Calculated properties

When the B-N pair (B_Si–N_O) in low quartz (silica) (charge +1, spin 1/2, about C1 symmetry, nucleus: O with 1 N at 1.33 Å and 1 Si at 1.75 Å, 1.33 Å from the atom with the most spin) is calculated with r2SCAN on HSE06 geometries (remark: in a test radical the isotropic part was over 25% off the all-electron value), the isotropic part of the ¹⁷O hyperfine tensor is -50.2 MHz and the axial component of the ¹⁷O hyperfine tensor, (A∥ − A_iso)/2 is -47.3 MHz.

We ran rev-vdW-DF2 on surface-bound NH2 on the Si-terminated (112) plane of tetragonal-phase WSi2 (1.24 nm² cell) (remark: not checked against measurements; the surface itself rearranges; may be far too high, as forms that rebuild the surface were set aside) and found that its average formation energy per adsorbate at a coverage of 16.9 nm⁻², relative to gas-phase NH3 and H2 is -0.16 eV.

When an O atom (bonded to 1 In and 2 Ga at 1.86 to 2.16 Å) (the higher in coupling of 2 such) in amorphous In-Ga-Zn oxide (In:Ga:Zn = 1:2:1) (defect-free, quenched sample 4) is calculated with r2SCAN (remark: such values missed their lab check; a learned potential made the glass), the ¹⁷O quadrupolar coupling constant C_Q is 5.87 MHz and the quadrupolar asymmetry parameter η_Q is 0.40.

We ran r2SCAN on Cd on Si's site in diamond cubic Si (Fd-3m) (charge -2) (remark: such values missed their lab check; one k-point can split like atoms by about 0.3 eV; the frozen core may make Si's shifts 10 to 20% too large) and found that its initial-state Si 2p core-level binding energy shift relative to the pristine crystal, averaged over 3 atoms at 2.5 Å from the defect center (lower value of 2 inequivalent site types at that distance) is -1.31 eV, its initial-state chemical shift of the silicon 2p binding energy, referenced to the perfect lattice, for the atom with the higher value of 2 distinct kinds lying 2.5 Å from the centre of the defect is -1.25 eV and its initial-state chemical shift of the Si 2p binding energy with respect to the defect-free host, averaged over 11 atoms located 3.9 Å from the center of the defect is -0.63 eV.

We ran PBEsol (partly with r2SCAN force constants) + T-matrix and Boltzmann transport on F replacing As (F_As) in indium arsenide (charge +2, F relaxed off the site, no free-carrier scattering, 1e20 defects/cm³) (remark: the same calculation in r2SCAN missed its lab check on dopants that give free carriers; the host's gap nearly or wholly closes in this functional; rough, as a distortion around the defect is nearly unstable) and found that its κ_L (300 K, defect mass perturbation only) is 18.8 W m⁻¹ K⁻¹.

We ran rev-vdW-DF2//r2SCAN+rVV10 on the reaction Mo(NMe2)4 → C8H23MoN4* + H* (by C-H scission; Mo(NMe2)4 = tetrakis(dimethylamido)molybdenum) at a full inhibitor layer of butanethiol (bound by BuSH → C4H9* + S* + ½ H2; 2.7 per nm²), less one molecule per cell, on bare tungsten(110) (1.48 nm² cell) (remark: not checked against measurements; an unconfirmed saddle; its electronic state is in doubt) and found that its energy barrier with respect to the adsorbed state is 0.65 eV.

We ran PBEsol on r2SCAN+rVV10 geometries on a vacuum-separated Hf0.5Zr0.5O2 (001) slab containing 6 cation layers and constructed from the monoclinic structure (space group P21/c) (Hf and Zr in alternate planes, with 1 NH3 taken up on each face per 27 Å² cell) (remark: not checked against measurements; sensitive to the arrangement of H) and found that its vacuum-level difference ΔE_vac between the two sides (absolute value) is 0.14 eV.

We ran scalar-relativistic ωB97M-V on a pair of neutral Sr and Pd atoms in vacuum (lowest electronic state found, head-on collision, by centre-of-mass energy) (remark: not checked against measurements) and found that its minimum interatomic separation R_min in a collision at 1 eV is 1.929 Å, its minimum interatomic separation R_min in a collision at 3 eV is 1.813 Å, its minimum interatomic separation R_min in a collision at 10 eV is 1.616 Å, its minimum interatomic separation R_min in a collision at 30 eV is 1.396 Å, its minimum interatomic separation R_min in a collision at 100 eV is 1.137 Å and its minimum interatomic separation R_min in a collision at 300 eV is 0.911 Å.

When TiO2 in the rutile structure with Ti partially replaced by Sc and W (2 and 1, respectively, in 8 formula units) (lowest arrangement found, stress-free, space group Imm2, the ideal rutile cell's axes a ≤ b) is calculated with PBEsol on r2SCAN+rVV10 geometries (remark: not checked against measurements), the ⟨Z*_aa⟩ of W is 8.19 e, the bb component of the Born effective charge tensor averaged over W sites is 8.19 e, the mean cc component of the Born effective charge tensor of W is 7.76 e, the ⟨Z*_aa⟩ of O is -2.83 e, the bb component of the Born effective charge tensor averaged over O sites is -2.83 e and the mean cc component of the Born effective charge tensor of O is -3.35 e.

When SiMe3(OMe) adsorbed on bare Cu(111) (coverage 1.14 per nm², intact) is calculated with vdW-DF2 (remark: the same calculation in r2SCAN+rVV10 missed its lab check), the ΔE_ads (negative means binding) is -0.45 eV.

When a Ga atom (bonded to 5 O at 1.82 to 2.32 Å) in amorphous Ga2O3 (defect-free, quenched sample 4) is calculated with LAK on r2SCAN geometries (remark: such values missed their lab check; a learned potential made the glass), the ⁷¹Ga quadrupole coupling constant (C_Q) is -24.5 MHz.

When near-interface oxygen vacancy in a-Al2O3/a-InGaZn4O7 (0.7 Å into the amorphous Al2O3 from interface 1, total charge +1, reaction: H in the O vacancy → the vacancy + H on a nearby anion) is calculated with r2SCAN + transition-state theory with a kT/h prefactor (remark: one path at one site in one model; the products have a lower arrangement; not checked against measurements), the log10(k_reverse [s⁻¹]) at 125 °C, incl. ZPE is 5.1 and the log10(k_reverse [s⁻¹]) at 400 °C, incl. ZPE is 8.5.

When gaseous HSCH2CH2SH (name: 1,2-ethanedithiol) is calculated with binary-encounter-Bethe (BEB) theory on Hartree-Fock orbitals with an ωB97M-V threshold (remark: not checked against measurements), the electron energy at the ionization cross section maximum is 67 eV.

We ran harmonic transition-state theory on rev-vdW-DF2 on *N2H4 → *NH2NH + *H on Mo(110) predosed with chlorine to 8.9 atoms nm⁻² (1.12 nm² cell) (remark: this method missed its lab check on clean surfaces' barriers; the layer rearranges into a higher form than its reference, and a lower one may exist; the barrier may be too high, as the path starts above the reactants' lowest state) and found that its log10 of the forward rate constant in s⁻¹ at 200 °C is 4.4, its log10 of the forward rate constant in s⁻¹ at 300 °C is 6.0, its log10 of the forward rate constant in s⁻¹ at 400 °C is 7.1 and its log10 of the reverse rate constant in s⁻¹ at 300 °C, per site at unit coverages is 0.4.

We ran rev-vdW-DF2 on the reaction Ru(tmm)(CO)3* + O* → Ru(CO)3* + CH2C(CH2)CH2O* on Ru(0001) precovered with 5.0 O per nm² (1.59 nm² cell, tmm: trimethylenemethane) (remark: this method missed its lab check on clean surfaces' barriers; the barrier may be too low, as DFT didn't follow the whole path; DFT didn't follow the whole path; the saddle is mainly another motion than the bond's breaking) and found that its E_TS − E_IS, with the reactants adsorbed separately as the initial state is 1.36 eV.

We ran r2SCAN+rVV10 on a surface Ir atom (bonded to H and 9 Ir; 1.2 Å below the adsorbate-free surface's top heavy atom; one of 2 alike) beside intact adsorbed HfCp(NMe2)3 on Ir(111) with a quarter monolayer of O adsorbed at fcc hollows in a (2×2) pattern (coverage 0.98 per nm²) and found that its Ir–H bond length is 1.74 Å, its minimum bond distance r_min(Ir–Ir) is 2.70 Å and its longest Ir-Ir bond distance is 2.73 Å.